DFT results

Calculations on Fe2Pd5Ni2Si (P4/mmm) with OFR2 yield a cell volume per atom of 13.1 Å³ per atom. Calculations on ordered ZnSe0.5Te0.5 (P3m1) with PET-OMAD-S (machine-learned potential) yield an elastic stiffness c44 of 20.86 GPa, a ν (Hill average) of 0.302, a polycrystalline longitudinal sound velocity of 3.980 km s⁻¹, a shear sound speed (polycrystalline) of 2.121 km s⁻¹ and a Debye temperature from elastic constants of 240.7 K. Calculations on CuCN (P6mm) with r²SCAN+D3(BJ) (remark: doubtful: two programs disagree under rev-vdW-DF2) yield a me* of 0.31 m_e. Calculations on Na2Ga2SeTe3 (Fmm2) (-2.4% biaxial strain in the (010) plane) with GGA-PBEsol yield a distance from Ga to its farthest first-shell neighbor of 2.645 Å and an out-of-plane strain normal to (010) of 1.522 %. With BLYP, we obtain for LaIrCoO6 (P312) (remark: doubtful: it includes the strain energy of another functional's geometry) a formation energy per atom of -1.71 eV atom⁻¹. With LDA, we obtain for BaMgAgGa (R3m) an average DOS within approximately ±0.2 eV of the Fermi level of 0.640 states/eV per atom and an average Fermi velocity of 3.601 10⁵ m/s. With MACE-MPA-0 (machine-learned potential), we obtain for CrB-type YGe (Cmcm) a cell volume per atom of 23.0 Å³ per atom. Calculations on Al8C2S7O (Cm) (-1.5% biaxial strain in the (010) plane) with MACE-MPA-0 (machine-learned potential) yield a cell volume per atom of 18.6 Å³ per atom.